## TaO (tantalum monoxide) (Pm-3m)
r2SCAN meta-GGA results
magnetization M: 0.00 μ_B/atom

## Mg₂Ir₃Ge₅ (I-43m)
r2SCAN meta-GGA results
magnetization M: 0.00 μ_B/atom

## NaYCd2Te4 (P-3m1)
r2SCAN+rVV10 results
magnetization M: 0.00 μ_B/atom

## Na₃SnBi₂ (P4/mmm)
r2SCAN+rVV10 results
magnetization M: 0.00 μ_B/atom

## KAuS (Cmcm)
r2SCAN meta-GGA results
magnetization M: 0.00 μ_B/atom

## KCaHS (R3m)
DFT (PBEsol) results
magnetization M: 0.00 μ_B/atom

## K₄Ag₂InAlAs₄ (C2/m)
r2SCAN+rVV10 results
magnetization M: 0.00 μ_B/atom

## Hg₂S₂O₆ (P-1)
rev-vdW-DF2 results
magnetization M: 0.00 μ_B/atom

## NaSrHgBi (P42/mmc)
r2SCAN+rVV10 results
magnetization M: 0.00 μ_B/atom

## Cs₂TeO₃ (cesium tellurite) (P-3)
r2SCAN meta-GGA results
magnetization M: 0.00 μ_B/atom

## LaBi₃Ge₃Se₃S₉ (Cc)
r2SCAN meta-GGA results
magnetization M: 0.00 μ_B/atom

## GaGeAs (P3m1)
r2SCAN+rVV10 results
magnetization M: 0.00 μ_B/atom

## Ga2Al4O9 (P-3c1)
HSE06 hybrid DFT results
magnetization M: 0.00 μ_B/atom

## Th₄TiGe₄MoN₁₄ (P1)
HSE06 hybrid DFT results
magnetization M: 0.00 μ_B/atom

## PtScTe (P4/nmm)
r2SCAN+rVV10 results
magnetization M: 0.00 μ_B/atom

## KTl3Te2SeS (P21)
r2SCAN+rVV10 results
magnetization M: 0.00 μ_B/atom